| Formula | Symmetry | Method | Reflectivity at 450 nm [%] | Reflectivity at 550 nm [%] | Reflectivity at 633 nm [%] | Reflectivity at 650 nm [%] |
|---|---|---|---|---|---|---|
| YB | Cmcm | r2SCAN+rVV10 | 36 | 43 | 48 | 49 |
| Sr5Ga5Bi | P-6m2 | r²SCAN | 53 | 50 | 57 | 57 |
| LaMg5Sb4 | P-3m1 | r2SCAN+rVV10 | 42 | 38 | 33 | 32 |
| Sc2NiIr | P4/mmm | r²SCAN | 34 | 37 | 52 | 55 |
| Ag2SeBr5 | Cmcm | r2SCAN+rVV10 | 31 | 27 | 34 | 35 |
| HfZr2NiRh2Al3 | Amm2 | r²SCAN | 54 | 60 | 55 | 55 |
| Ag2PdCl5 | Cmcm | r2SCAN+rVV10 | 22 | 25 | 36 | 36 |
| SrAg2Al2 | P4/nmm | r²SCAN | 64 | 71 | 74 | 73 |